Computed values

## amorphous InGaZnO4, Zn atom (bonded to 4 O; to 5 O without the defect; 2.35 Å from the defect) at an O vacancy holding one H (charge -1; as H on metal; the missing O was bonded to 1 In and 2 Zn; nearest metals Zn at 1.9 Å, In at 2.2 Å, Zn at 2.4 Å, Ga at 3.0 Å and Zn at 3.5 Å)
HSE06 on r2SCAN geometries results
remark: such values missed their lab check; a learned potential made the glass; metals trap two of the electrons, and in HSE06 such forms are almost never as stable as charge +1
QCC C_Q for Zn-67: -15.5 MHz